Calculated properties

1. hydroxylated (101) face of α-cristobalite SiO₂ with 4.9 OH nm⁻² present as single silanols, band of the O-H stretch of weakly hydrogen-bonded OH bonded to Si (the highest in wavenumber of 3 such; 2 modes per cell) at the reacting site after the step Hf-O-H* + ZrCl4 → Hf-O-ZrCl3* + HCl (earlier: HfCl4 binds at O-H and loses Cl as HCl, then H2O replaces the grafted group's Cl with OH, releasing HCl (three times)), 1.6 nm² surface cell: PBEsol (remark: not checked against measurements; the product may have lower forms) IR intensity per cell with the field normal to the surface 21 km/mol
2. RuSi [Pm-3m, #221], vacancy-assisted Ge migration, Ru sublattice, paired with V_Ru, rich limits at the elemental references or the onset of spontaneous vacancy formation, other compounds not considered: PBEsol on r2SCAN geometries (remark: the same calculation in r2SCAN missed its lab check; may not be converged with the cell's size; an upper bound; diffusion in real samples may be far faster) Q with thermal equilibrium vacancies (Ru-rich limit) 4.41 eV, Q with thermal equilibrium vacancies (Si-rich limit) 3.49 eV
3. wurtzite AlN [P6₃mc, #186], defect pair of a substitutional O impurity at the N site and a substitutional Zr impurity at the Al site, charge -1, Cs symmetry, atom: the defect's O, with 3 Al and 1 Zr as neighbours: HSE06 at r2SCAN's lattice highest local vibrational mode (LVM) frequency with only this atom allowed to move 710 cm-1
4. initially bare GaAs(110), after adsorbing 8.9 HCl per nm², 1.35 nm² cell: r2SCAN+rVV10 (remark: a rebuilt layer, which a real surface needn't reach; this method missed its lab check on level shifts) vacuum potential energy step change from the unmodified surface, relative to the deep-slab potential 0.31 eV
5. amorphous oxide of Ga and Zn in the atomic ratio 2:1, Zn atom (bonded to 4 O; 2.69 Å from the defect) at an O vacancy holding two H (charge +2; as one H on metal and a hydroxyl; the missing O was bonded to 2 Ga and 2 Zn; nearest metals Ga at 1.9 Å, Zn at 1.9 Å, Ga at 2.4 Å, Zn at 2.5 Å and Zn at 3.3 Å): LAK on r2SCAN geometries (remark: such values missed their lab check; a learned potential made the glass) zinc-67 quadrupolar coupling C_Q 14.5 MHz
6. unsupported (101) nanosheet comprising 8 cationic layers of orthorhombic Pca21-HfO₂, polar axis [001], NH occupying surface O sites at a coverage of 3 per 36 Å² on each face: r2SCAN+rVV10 (remark: not checked against measurements; the bare film is only metastable; it may have no barrier to the lower form; sensitive to the arrangement of H; only metastable) ionization energy shift with respect to the bare film (referenced to the bulk band edge, average of both faces) -0.88 eV
7. β-Si₃N₄(0001) slab whose surface carries 6.0 F atoms and 6.0 NH species per nm², ligand transfer F* + AlCl(CH3)2 → Cl* + AlF(CH3)2, which hands Cl to a top Si atom (originally bonded to 3 N and 1 F), 1.50 nm² supercell: rev-vdW-DF2//r2SCAN+rVV10 (remark: r2SCAN+rVV10 missed its lab check on barriers; a higher saddle may lie on the way) activation energy from the adsorbed state 1.42 eV, energy of the TS referenced to the separated reactants 0.67 eV, overall barrier including desorption (largest rise from any state to a later one) 1.42 eV
8. amorphous InGaZnO4 of low density (4.75 g/cm³), hydroxyl's O at interstitial H (charge +1): HSE06 ΔSCF on r2SCAN geometries (remark: a learned potential made the glass; without the cell's charged background, about 0.2 eV higher per unit of positive charge; some sites aren't minima in HSE06; some sites include a lasting rearrangement of the glass) O 1s XPS binding-energy shift from the element's average in the defect-free film (mean over the 4 sites with a bonding environment of 1 In, 1 Ga and 1 Zn) 1.88 eV
9. clean Si(001)-2×1, reaction PH2C(CH3)3(g) → PHC(CH3)3* + H* (dissociative adsorption) at neighbouring atoms of two dimers in one row (bare Si and bare Si), 2.36 nm² cell: transition-state theory on HSE06-D3(BJ)//r2SCAN+rVV10 (remark: r2SCAN+rVV10 missed its lab check on barriers; the path was followed in a higher electronic state) log₁₀ of the first-order rate constant for reaction from the adsorbed state, in s⁻¹, at 400 °C 7.7, log₁₀ of the first-order rate constant for reaction from the adsorbed state, in s⁻¹, at 600 °C 9.0, log₁₀ of the first-order rate constant for reaction from the adsorbed state, in s⁻¹, at 800 °C 9.7, log₁₀ of the first-order rate constant for reaction from the adsorbed state, in s⁻¹, at 1000 °C 10.3
10. unsupported (010) nanosheet comprising 7 cationic layers of orthorhombic Pca21-Hf₀.₅Zr₀.₅O₂, c-axis polarization, alternating hafnium and zirconium planes, uncovered surfaces: one-shot HSE06 on r2SCAN+rVV10 orbitals and geometries (remark: not checked against measurements) γ_surf (mean of both faces) 1.8 J/m2, energy with respect to the bulk monoclinic (P21/c) phase 502.1 meV per cation
11. amorphous multicomponent oxide with In, Ga and Zn cations in a mole ratio of 1:1:4, O atom (bonded to 1 Ga and 2 Zn; 3.16 Å from the defect) at an O vacancy (charge +2; the missing O was bonded to 2 In and 2 Zn; nearest metals Zn at 2.2 Å, Zn at 2.2 Å, Ga at 2.7 Å, In at 2.8 Å and In at 2.9 Å): r2SCAN (remark: such values missed their lab check; a learned potential made the glass) ¹⁷O quadrupolar coupling constant C_Q 5.25 MHz, asymmetry parameter η of the electric field gradient tensor 0.32
12. bare InAs(110) surface, reaction PH2C(CH3)3(g) → PHC(CH3)3* + H* (dissociative adsorption; PHC(CH3)3 goes to the In atom and H to the As atom) at two bonded surface atoms (bare In and bare As), 1.57 nm² supercell: ωB97M-V//r2SCAN+rVV10 (remark: r2SCAN+rVV10 missed its lab check on barriers) activation energy from the adsorbed state 1.80 eV, apparent barrier referenced to separated reactants 0.67 eV, reverse reaction barrier 1.28 eV
13. interstitial C atom in the vicinity of the SiO₂/Si₃N₄ interface, 1.3 Å into the amorphous SiO2 from interface 2, bonded to 1 N + 1 O + 1 Si at charge +2, bonded to 1 O + 2 Si at charge -2: HSE06 (remark: one site in one model; one charge is only metastable; the defect moves or rebonds away from this site; its depth differs with its charge; this method missed its lab check; includes rebonding) unrelaxed trap level (+1 → 0, initial-state geometry) above the valence band top of amorphous Si₃N₄ 3.12 eV, relaxation energy after the vertical transition from charge +1 to 0 3.70 eV, mass-weighted atomic displacement on charge capture or emission, ΔQ (+1/0) 18.5 amu^½ Å
14. Mo(CH₂CHCHCH₂)₂(a) → Mo(CH₂CHCHCH₂)(CH₂CHCCH₂)(a) + H(a) on the Mo(110) facet: rev-vdW-DF2 C-H separation at the saddle point for the dissociating bond 1.67 Å, Q_ads^TS (Bader, net) -2.34 e
15. nitrogen-vacancy–fluorine complex near the interface of Al₂SiO₅-capped GaN(0001), interface 1 (Al₂SiO₅ on Ga-polar GaN(0001)), 1.5 Å into the GaN: r2SCAN (remark: one site in one model; its depth differs with its charge; the same calculation in HSE06 missed its lab check) defect transition level (+2/0) above EV of GaN 1.64 eV
16. 3C-SiC [F-43m], vanadium (V, which isn't a vacancy) on Si's site, 3C polytype, charge 0, spin 1/2, about D2d symmetry: PBEsol on HSE06 geometries (remark: not a gapped ground state in this method) net spin magnetization summed over all C sites 0.05 electrons, net spin magnetization summed over all Si sites 0.28 electrons, net spin magnetization summed over all V sites 0.67 electrons
17. wurtzite GaN alloyed with Mg and Ge at 25% and 25% of the cation sites, respectively, zero external stress, single Ga₂₄Mg₁₂Ge₁₂N₄₈ SQS cell, concerted ferroelectric switching via layered hexagonal geometry: r2SCAN+rVV10 (remark: not checked against measurements) polarisation switching barrier 376.8 meV per formula unit, ΔE between final and initial polarization states, E_final − E_initial, with dopants kept on their original sites 15.9 meV per formula unit, Ps along c (ΔP/2) 130.1 μC/cm2
18. Mg₃CdTe₄ [P-43m, #215], substitutional K impurity at the Cd site, ordered alloy, under the most favorable growth conditions for the defect, Δμ_K = -2.04 eV and Δμ_Cd = -0.94 eV relative to the elemental phases: r2SCAN+rVV10 with HSE06 band edges (remark: not converged with the cell's size; not checked against measurements) energy of formation for net charge -1 with the electron chemical potential at the VBM 2.67 eV, formation energy ΔEf with the Fermi level at the center of the bandgap 1.30 eV
19. aqueous conversion of [La(C2H3O2)2(H2O)5]⁺ (distorted capped square antiprismatic, singlet, ligand bound by 4 carboxyl O) to [La(C2H3O2)2(H2O)7]⁺ (capped square antiprismatic, singlet, ligand bound by 2 carboxyl O), balanced by liquid water; ligand, in any protonation state: acetate: LC-ωPBE-D3(BJ)/SMD//B3LYP-D4 with no outer waters (remark: not checked against measurements) standard Gibbs free energy change at 25 °C 24.8 kJ/mol
20. thermal ALD TiSi₂ from TiI₄ + Si₂H₆ (in that order) on Si/Ti-terminated C54-TiSi₂(131), a < b < c convention, doses: 10 Pa for 2 s then 100 Pa for 10 s, with 5 s purges: a mean-field microkinetic model on optB88-vdW//rev-vdW-DF2 (worse than guessing on published processes) (remark: this model missed its lab check; some by-products' volatility is assumed; saturation is unsure, as dense layers rebuild the surface; self-limited growth) net growth per cycle (GPC) of Si at 400 °C 4.3 atoms/nm², net growth per cycle (GPC) of Ti at 400 °C 2.1 atoms/nm²
21. amorphous ZrO2, reaction Zr-O + H2S → Zr-SH + H-O of one molecule with one Zr-O bond, at one 2.04 Å bond picked as typical, with the attacked Zr bonded to 6 O, and the leaving O to 3 Zr at angles of 106° and 142° to the bond: r2SCAN+rVV10 (remark: a learned potential made the glass; other bonds change too) ZPE correction to the energy of the reactant complex (relative to the isolated molecule and pristine glass) 0.16 eV
22. CH₃CH(CH₃)OH* dissociation to CH₃C(CH₃)OH* + H* on F/Rh(111) with 9.9 F atoms/nm², supercell area of 1.01 nm²: harmonic transition-state theory on RPBE//rev-vdW-DF2 (remark: the barrier may be too high, as the path starts above the reactants' lowest state; any barrier to entering the layer is left out; only an estimate, as no saddle converged; may be too fast, as any rise to the separated fragments isn't counted) log10(reaction probability per collision from the gas) at 300 °C, site blocking by the layer ignored -15.2
23. amorphous In-Ga-Zn oxide (In:Ga:Zn = 1:3:2), O atom (bonded to 2 Ga and 1 Zn; 3.36 Å from the defect) at an O vacancy holding one H (charge +1; as H on metal; the missing O was bonded to 2 Ga and 2 Zn; nearest metals Zn at 1.7 Å, Ga at 1.9 Å, Ga at 2.3 Å, Zn at 2.4 Å and Ga at 3.4 Å): r2SCAN (remark: not checked against measurements; a learned potential made the glass; without the cell's charged background, about 0.2 eV higher per unit of positive charge; with the core hole its sign may differ) initial-state O 1s core-level binding energy shift relative to the O average in the defect-free film 0.34 eV, initial-state ΔBE(O 1s) vs. the same atom without the defect 0.10 eV
24. wurtzite ZnO(10-10) face after fluorination to 11.9 F atoms per nm², F atom (bonded to Mo, and to 2 Zn of the surface) of intact adsorbed MoF6, surface coverage 0.75 nm⁻²: HSE06 ΔSCF on r2SCAN+rVV10 geometries (remark: not checked against measurements; the surface is metastable, as it has a lower form; partly dissociated, with a bond stretched by over 18%; at best metastable, as a reacted form is lower; a bond of the surface opens) chemical shift ΔEb of the fluorine 1s binding energy relative to fluorine bonded to molybdenum in MoF₆ vapour -0.85 eV